We ran r2SCAN+rVV10 on BiYbK (space group No. 129) and found that its n-type DOS effective mass is 0.98 m₀, its conduction band effective density of states Nc at 300 K is 2.4e+19 cm^-3, its spacing of the two lowest CBs is 0.00 eV and its E(VB) − E(VB−1) is 0.00 eV.

When Pt3Mo (space group No. 59) is calculated with r2SCAN, the Re(ε) at 633 nm is 4.1 and the imaginary part of the relative permittivity at 633 nm is 47.